crystal & system & method & remark & stable defect charge at E$_F$ − E$_V$ = 0, with E$_V$ that of a-InGaZnO$_4$ [e] & charge state of lowest formation energy at the conduction band minimum of amorphous InGaZnO$_4$ [e] \\
\hline
C in place of O near the interface of amorphous SiO$_2$ atop amorphous InGaZnO$_4$ in model 2 & in the amorphous SiO$_2$, 1.7 Å away from interface 1 & r2SCAN & one site in one model; shallow levels aren't counted & 2 & 1 \\